| formula | system | theory | remark | shortest I(adsorbate)-Ni(surface) bond length [Å] | largest change in I-Si bond length on adsorption [Å] | largest change in Si-H bond length on adsorption [Å] |
|---|---|---|---|---|---|---|
| SiH2I2 adsorbed on bare Ni(111) | coverage 1.20 per nm², intact | r2SCAN+rVV10 | at best metastable, as a reacted form is lower in r2SCAN+rVV10 | 2.64 | 0.115 | 0.012 |